Computed values

Formula	Symmetry	Theory	450 nm reflectance [%]	550 nm reflectance [%]	633 nm reflectance [%]	650 nm reflectance [%]
Rh$_2$IrPt	P4/mmm	r2SCAN meta-GGA	76	80	80	80